[HSE06 on r²SCAN geometries] a-InGaO (In:Ga = 1:1), Ga atom (bonded to 4 O; 3.53 Å from the defect) at an O vacancy holding one H (charge -1; as H on metal; the missing O was bonded to 1 In and 2 Ga; nearest metals Ga at 1.9 Å, Ga at 2.1 Å, In at 2.2 Å, In at 3.5 Å and Ga at 3.7 Å) (remark: such values missed their lab check; a learned potential made the glass; metals trap two of the electrons, and in HSE06 such forms are almost never as stable as charge +1; the sign means little, as η is near 1): nuclear quadrupole coupling constant C_Q of ⁷¹Ga = 13.3 MHz
[ωB97M-V/SMD//B3LYP-D4 with no outer waters] [Si(C7H5O3)(OH)3] species in an aqueous medium, tetrahedral, singlet, ligand bound by 1 carboxyl O, protonated at phenolic O; ligand, in any protonation state: salicylate: ε_HOMO = -8.851 eV, lowest unoccupied MO energy (orbital may be spatially diffuse) = 0.261 eV, implicit solvation energy = -55.9 kJ mol⁻¹, electric dipole moment = 3.37 D
[RPBE] interstitial B at the Σ9 (221)[1-10] symmetric tilt grain boundary in fluorite CoSi2, solute coverage 0.79 atoms/nm² (remark: not checked against measurements): most-stable-site segregation energy, bulk CoSi2 same-site reference, negative when bound = -1.31 eV
[HSE06 on r²SCAN geometries] a-InGaO (In:Ga = 1:2), O atom (bonded to 1 In and 3 Ga; to 1 In and 2 Ga without the defect; 3.09 Å from the defect) at an O vacancy (charge 0; the missing O was bonded to 2 In and 2 Ga; nearest metals Ga at 1.8 Å, In at 1.8 Å, Ga at 2.2 Å, In at 2.8 Å and Ga at 3.5 Å) (remark: such values missed their lab check; a learned potential made the glass; includes a lasting rearrangement of the glass; the sign means little, as η is near 1): NQCC C_Q for ¹⁷O = 2.81 MHz
[r²SCAN+rVV10] anatase-type TiO2 with Ti-site co-doping by 1 Al and 1 Sb per 16 formula units, lowest-energy configuration found, zero stress, space group Pmm2 (remark: not checked against measurements): mean bond distance around Ti = 1.944 angstrom, ECoN(Ti) = 5.9, mean bond distance around Al = 1.910 angstrom, ECoN(Al) = 6, mean bond distance around Sb = 1.967 angstrom, ECoN(Sb) = 6
[transition-state theory on optB88-vdW//r²SCAN+rVV10 (no better than guessing on published processes)] bare Mo(110) versus amorphous Si3N4 with 4.3 NH2 and 4.3 NH per nm², initial uptake of Mo(C6H6)2 with no inhibitor, precursor at 10 Pa (remark: r2SCAN+rVV10 missed its lab check on sticking probabilities; first steps on ideal surfaces, not a film's selectivity; one patch of a glass that a learned potential made; the limits are for a further step that takes 1 s or no time; the slab has a lower form; this approach missed its lab check on selectivity; uptake on Mo(110) may be too high; uptake on Si3N4 may be too low): lower bound on the uptake rate on Mo(110) relative to that on Si3N4 at 150 °C, as log10 = 15.0, lower bound on the uptake rate on Mo(110) relative to that on Si3N4 at 250 °C, as log10 = 13.1, lower bound on the uptake rate on Mo(110) relative to that on Si3N4 at 350 °C, as log10 = 11.8, maximum log10 ratio of uptake rates, Mo(110) over Si3N4, at 150 °C (upper bound) = 17.5, maximum log10 ratio of uptake rates, Mo(110) over Si3N4, at 250 °C (upper bound) = 15.0, maximum log10 ratio of uptake rates, Mo(110) over Si3N4, at 350 °C (upper bound) = 13.3
[HSE06 on r²SCAN geometries] a-GaZnO (Ga:Zn = 1:2), Zn atom (bonded to 4 O at 1.89 to 2.45 Å), no defects, quench #1 (remark: such values missed their lab check; a learned potential made the glass): nuclear quadrupole coupling constant C_Q of ⁶⁷Zn = 37.9 MHz
[HSE06 + transition-state theory with r²SCAN prefactors] vacant O site in amorphous In–Zn oxide (In:Zn = 1:1), realization no. 6 of the 162-atom cell (remark: a learned potential made the glass; not checked against measurements): log10 of the defect diffusion coefficient in cm²/s for charge state +2 at 100 °C = -18.6, log10 of the defect diffusion coefficient in cm²/s for charge state +2 at 200 °C = -15.2, log10 of the defect diffusion coefficient in cm²/s for charge state +2 at 300 °C = -13.0, log10 of the defect diffusion coefficient in cm²/s for charge state +2 at 400 °C = -11.5
[ωB97X-D3(BJ)] gaseous Ga(NMe2)3⁻, doublet, anion of: tris(dimethylamido)gallium: vibrational zero-point energy = 6.614 eV
[r2SCAN meta-GGA] amorphous phase of In-Ga-Zn-O with 4:1:1 cation stoichiometry, Ga atom (bonded to 4 O; 2.88 Å from the defect) at interstitial H (charge -1; as H on metal; nearest metals Zn at 1.8 Å, In at 1.8 Å, In at 2.8 Å, Ga at 2.9 Å and In at 3.0 Å) (remark: such values missed their lab check; a learned potential made the glass; usually not the lowest form at this charge): nuclear quadrupole coupling constant C_Q of ⁷¹Ga = 14.6 MHz, EFG tensor asymmetry = 0.84
[rev-vdW-DF2] substitutional Ru on the W site in freestanding 2H-WS2 monolayer: thermodynamically stable charge state with the Fermi level at mid-gap = 0.00 e
[optB88-vdW//rev-vdW-DF2] dissociation of HCO* into CH* and O* on Si-terminated hexagonal MoSi2(10-11) (remark: not checked against measurements): reaction energy for separately adsorbed reactants and products = -0.96 eV
[rev-vdW-DF2 with HSE06 band edges] wurtzite zinc monoxide (P63mc, #186), cobalt substitutional on zinc, chemical potentials referenced to the elemental phases (remark: not checked against measurements): formation energy (EF = Eg/2) = 1.38 eV, equilibrium charge state for a mid-gap Fermi level = 1 e
[HSE06 ΔSCF on r²SCAN geometries] amorphous In-Ga-Zn oxide (In:Ga:Zn = 1:3:6), O atom (of a hydroxyl; neighbours Zn at 1.93 Å (which has 4 O), Zn at 1.98 Å (4 O); H at 0.980 Å; 0.98 Å from the defect) at interstitial H (charge -1; as a hydroxyl; nearest metals Zn at 2.4 Å, Zn at 2.5 Å, Zn at 2.6 Å, Ga at 2.6 Å and Zn at 3.0 Å) (remark: a learned potential made the glass; metals trap two of the electrons, and in HSE06 such forms are almost never as stable as charge +1; includes a lasting rearrangement of the glass; without the cell's charged background, about 0.2 eV higher per unit of positive charge): ΔBE(O 1s) relative to the O mean in the defect-free film = 0.89 eV
[rev-vdW-DF2] reaction cyclo[CCHCHCHCH]* → CHCHCHCHC* on Si-terminated TiSi(210) (axes b < c < a) (remark: this method missed its lab check; a much lower path may exist): activation energy (Ea) relative to the adsorbed reactant state = 1.72 eV
[ωB97X-D3(BJ)] gaseous PO(OH), name: hydroxooxophosphorus: Hirshfeld charge q(P) = 0.40 e, Hirshfeld charge of the monatomic O ligand on the P center = -0.36 e, Hirshfeld charge on the OH ligand = -0.04 e